Within DFT-HSE06, a neutral O monovacancy (site 2 of 3) in CuB2SnO6 (space group P-1) (30-atom host supercell) is found to have a calculated widest gap near the Fermi level of 1.016 eV, a calculated gap between filled and empty levels of 0.355 eV, a net spin moment of the cell of 1 μB and a largest spin moment on one atom of 0.797 μB. Within DFT-r2SCAN, a neutral Ta monovacancy (14-fold site) in TaTi (space group P4/mmm) (32-atom host supercell, Ti-rich regime) is found to have a formation energy of 2.13 eV. Within DFT-r2SCAN, a neutral Rh vacancy in La2Rh3Au (space group R-3m) (24-atom cell) is found to have a density of states within about 0.4 eV of the Fermi level of 0.631 states/eV per atom. The (010) surface of Ba3SiI2 (space group Fddd) (6.9 Å film) was studied in DFT-PBEsol, where its ionization potential equals 2.56 eV.